DFT results

| compound | symmetry | system | theory | remark | calculated lowest direct band-gap energy E_dir [eV] | measured |
|---|---|---|---|---|---|---|
| tetragonal InAl2P2As | I-4m2, #119 | - | HSE06@PBE | - | 2.488 | - |
| tetragonal yttrium scandium indium nitride YScInN3 | I4mm, #107 | (100) biaxial strain, ε∥ = +2%, ε⊥ = 0 | PBEsol | - | 0.583 | - |
| rhombohedral tricalcium tungstate | R-3, #148 | - | LDA | - | 3.296 | - |
| trigonal Cd5ZnS5Se | P31m, #157 | - | PBE0 | - | 2.866 | - |
| wurtzite magnesium telluride | - | (10-10)-plane biaxial strain: +4.5% | HSE06 | - | 2.730 | unstrained MgTe (β, wurtzite, P63mc): band gap = 3.49 eV (direct) |
| monoclinic palladium diphosphide | C2/c, #15 | - | HSE06 | doubtful | 1.380 | - |
| rhombohedral lanthanum lutetium oxide | R-3c, #167 | pressure: 8 GPa | HSE06@PBE | - | 6.384 | LaLuO3 (perovskite, Pnma) at ambient pressure: optical gap = 5.6 eV |
| ordered Hf0.5Ti0.5O3 | - | freestanding sheet | HSE06 | - | 3.923 | - |
| tetragonal scandium tantalate | P-4m2, #115 | - | rSCAN | - | 3.423 | - |
| rhombohedral ordered Sc0.5In0.5N | R-3m, #166 | - | PBE0 | - | 4.123 | - |
| HfO2 | P3121 | - | PBEsol | - | 4.555 | HfO2 (phase not stated): smallest direct gap = 5.9 eV |
| TiC2O6 | C2 | - | HSE06 | - | 5.120 | - |